DFT results

| Formula | Symmetry | Functional | Formation energy from the elements [eV per atom] |
|---|---|---|---|
| LaRhO3 | Pnma | DFT (r2SCAN) | -2.39 |
| BaSrMgAs2 | Cmc21 | r²SCAN+rVV10 | -1.30 |
| Ba1 Nb1 S3 | Pm-3m | DFT (r2SCAN) | -1.70 |
| N8 Zr7 | P-1 | DFT (r2SCAN) | -1.89 |
| Pd2AsTe | P21/c | DFT (r2SCAN) | -0.33 |
| B1 Cr2 | Fddd | DFT (PBEsol) | -0.42 |
| PbNi(BO3)2 | R-3 | r²SCAN+U | -1.94 |
| Mn4Fe3Al | R-3m | DFT (r2SCAN) | 0.05 |